With HSE06 ΔSCF on r²SCAN+rVV10 geometries, we obtain for a Sn atom (in C2H7OSn; bonded to O and 2 C, and to O of the surface) of the adsorbed product of the step O-SnMe3* + H2O → O-SnMe2(OH)* + CH4 (earlier: SnMe4 binds at O-H and loses Me as CH4) on hydroxylated wurtzite ZnO(0001) with a bridging OH density of 5.6 × 10¹⁴ cm⁻² (surface coverage 0.92 nm⁻²) (remark: its lab check passed, but had no case like this; the slab has an unscreened polarization field; the slab's own field lowers the top's lines by roughly 0.2 eV against the substrate's; its calibration, in a metal, may not carry over; the product may have lower forms) a core-level Sn 3d5/2 binding energy (from the vacuum level of the adsorbate-free surface, calibrated to one measured line) of 490.04 eV.